r2SCAN shifted to the HSE06 gap gives SrHfGe2O7 in C2 a lowest photon energy with direct absorption coefficient α_dir ≥ 1 μm⁻¹ of 5.84 eV, a calculated absorption onset energy minus bandgap of 0.15 eV, a lowest photon energy with direct absorption coefficient α_dir ≥ 10 μm⁻¹ of 6.77 eV, an α_direct at λ = 589 nm of 0.00 per μm and an ideal solar cell efficiency η (thickness L = 0.5 μm, direct absorption) of 0.0 %. r2SCAN+U shifted to the HSE06 gap predicts that LiCaUF8 in I-4 has a lowest photon energy with direct absorption coefficient α_dir ≥ 1 μm⁻¹ of 3.58 eV, a calculated absorption onset energy minus bandgap of 0.10 eV, a lowest photon energy with direct absorption coefficient α_dir ≥ 10 μm⁻¹ of 5.55 eV, an α_direct at λ = 589 nm of 0.00 per μm and an ideal solar cell efficiency η (thickness L = 0.5 μm, direct absorption) of 0.2 %. r2SCAN+rVV10 shifted to the HSE06 gap predicts that LaCmO2Br2 in P4mm has a lowest photon energy with direct absorption coefficient α_dir ≥ 1 μm⁻¹ of 5.45 eV, a calculated absorption onset energy minus bandgap of 0.12 eV, a lowest photon energy with direct absorption coefficient α_dir ≥ 10 μm⁻¹ of 5.50 eV, an α_direct at λ = 589 nm of 0.00 per μm and an ideal solar cell efficiency η (thickness L = 0.5 μm, direct absorption) of 0.0 %. r2SCAN+rVV10 shifted to the HSE06 gap gives C13H16N6O in P-1 a lowest photon energy with direct absorption coefficient α_dir ≥ 1 μm⁻¹ of 4.26 eV, a calculated absorption onset energy minus bandgap of 0.13 eV, a lowest photon energy with direct absorption coefficient α_dir ≥ 10 μm⁻¹ of 4.29 eV, an α_direct at λ = 589 nm of 0.00 per μm and an ideal solar cell efficiency η (thickness L = 0.5 μm, direct absorption) of 0.0 %. r2SCAN+rVV10 shifted to the HSE06 gap gives CdPuO2(TeO3)2 in C2/m a lowest photon energy with direct absorption coefficient α_dir ≥ 1 μm⁻¹ of 2.97 eV, a calculated absorption onset energy minus bandgap of 0.25 eV, a lowest photon energy with direct absorption coefficient α_dir ≥ 10 μm⁻¹ of 4.07 eV, an α_direct at λ = 589 nm of 0.00 per μm and an ideal solar cell efficiency η (thickness L = 0.5 μm, direct absorption) of 4.1 %. r2SCAN shifted to the HSE06 gap gives Ba3In2(AsO4)4 in P2_1/c a lowest photon energy with direct absorption coefficient α_dir ≥ 1 μm⁻¹ of 5.34 eV, a calculated absorption onset energy minus bandgap of 0.36 eV, a lowest photon energy with direct absorption coefficient α_dir ≥ 10 μm⁻¹ of 6.12 eV, an α_direct at λ = 589 nm of 0.00 per μm and an ideal solar cell efficiency η (thickness L = 0.5 μm, direct absorption) of 0.0 %. r2SCAN shifted to the HSE06 gap predicts that KBi2SbO6 in R3 has a lowest photon energy with direct absorption coefficient α_dir ≥ 1 μm⁻¹ of 4.03 eV, a calculated absorption onset energy minus bandgap of 0.22 eV, a lowest photon energy with direct absorption coefficient α_dir ≥ 10 μm⁻¹ of 4.05 eV, an α_direct at λ = 589 nm of 0.00 per μm and an ideal solar cell efficiency η (thickness L = 0.5 μm, direct absorption) of 0.0 %. r2SCAN+rVV10 shifted to the HSE06 gap gives C5H6NO7V3 in P2_1 a lowest photon energy with direct absorption coefficient α_dir ≥ 1 μm⁻¹ of 3.05 eV, a calculated absorption onset energy minus bandgap of 0.02 eV, a lowest photon energy with direct absorption coefficient α_dir ≥ 10 μm⁻¹ of 3.07 eV, an α_direct at λ = 589 nm of 0.00 per μm and an ideal solar cell efficiency η (thickness L = 0.5 μm, direct absorption) of 3.9 %. r2SCAN shifted to the HSE06 gap predicts that Sr2NdCu2GaO7 in Ima2 (remark: 4f levels left out) has a lowest photon energy with direct absorption coefficient α_dir ≥ 1 μm⁻¹ of 3.27 eV, a calculated absorption onset energy minus bandgap of 0.57 eV, a lowest photon energy with direct absorption coefficient α_dir ≥ 10 μm⁻¹ of 3.46 eV, an α_direct at λ = 589 nm of 0.00 per μm and an ideal solar cell efficiency η (thickness L = 0.5 μm, direct absorption) of 1.9 %. r2SCAN shifted to the HSE06 gap predicts that orthorhombic potassium cadmium trifluoride in Pnma has a lowest photon energy with direct absorption coefficient α_dir ≥ 1 μm⁻¹ of 6.88 eV, a calculated absorption onset energy minus bandgap of 1.46 eV, a lowest photon energy with direct absorption coefficient α_dir ≥ 10 μm⁻¹ of 7.20 eV, an α_direct at λ = 589 nm of 0.00 per μm and an ideal solar cell efficiency η (thickness L = 0.5 μm, direct absorption) of 0.0 %. r2SCAN shifted to the HSE06 gap predicts that KMgRhF6 in Imma has a lowest photon energy with direct absorption coefficient α_dir ≥ 1 μm⁻¹ of 4.04 eV, a calculated absorption onset energy minus bandgap of 0.27 eV, a lowest photon energy with direct absorption coefficient α_dir ≥ 10 μm⁻¹ of 4.41 eV, an α_direct at λ = 589 nm of 0.00 per μm and an ideal solar cell efficiency η (thickness L = 0.5 μm, direct absorption) of 0.0 %. r2SCAN shifted to the HSE06 gap gives CaZnGeO4 in Cmcm a lowest photon energy with direct absorption coefficient α_dir ≥ 1 μm⁻¹ of 4.55 eV, a calculated absorption onset energy minus bandgap of 0.32 eV, a lowest photon energy with direct absorption coefficient α_dir ≥ 10 μm⁻¹ of 5.44 eV, an α_direct at λ = 589 nm of 0.00 per μm and an ideal solar cell efficiency η (thickness L = 0.5 μm, direct absorption) of 0.0 %. r2SCAN+U shifted to the HSE06 gap predicts that CaVO3 in P-1 has a lowest photon energy with direct absorption coefficient α_dir ≥ 1 μm⁻¹ of 3.03 eV, a calculated absorption onset energy minus bandgap of 0.14 eV, a lowest photon energy with direct absorption coefficient α_dir ≥ 10 μm⁻¹ of 3.25 eV, an α_direct at λ = 589 nm of 0.00 per μm and an ideal solar cell efficiency η (thickness L = 0.5 μm, direct absorption) of 4.2 %. r2SCAN+rVV10 shifted to the HSE06 gap predicts that ditechnetium heptoxide in Pbca has a lowest photon energy with direct absorption coefficient α_dir ≥ 1 μm⁻¹ of 4.00 eV, a calculated absorption onset energy minus bandgap of 0.01 eV, a lowest photon energy with direct absorption coefficient α_dir ≥ 10 μm⁻¹ of 4.25 eV, an α_direct at λ = 589 nm of 0.00 per μm and an ideal solar cell efficiency η (thickness L = 0.5 μm, direct absorption) of 0.0 %. r2SCAN shifted to the HSE06 gap predicts that Ba2OsN4 in P2_1/m has a lowest photon energy with direct absorption coefficient α_dir ≥ 1 μm⁻¹ of 3.23 eV, a calculated absorption onset energy minus bandgap of 0.13 eV, a lowest photon energy with direct absorption coefficient α_dir ≥ 10 μm⁻¹ of 3.46 eV, an α_direct at λ = 589 nm of 0.00 per μm and an ideal solar cell efficiency η (thickness L = 0.5 μm, direct absorption) of 2.6 %. r2SCAN shifted to the HSE06 gap predicts that Rb2Tl2ZnF6 in C2/m has a lowest photon energy with direct absorption coefficient α_dir ≥ 1 μm⁻¹ of 5.11 eV, a calculated absorption onset energy minus bandgap of 0.41 eV, a lowest photon energy with direct absorption coefficient α_dir ≥ 10 μm⁻¹ of 5.38 eV, an α_direct at λ = 589 nm of 0.00 per μm and an ideal solar cell efficiency η (thickness L = 0.5 μm, direct absorption) of 0.0 %.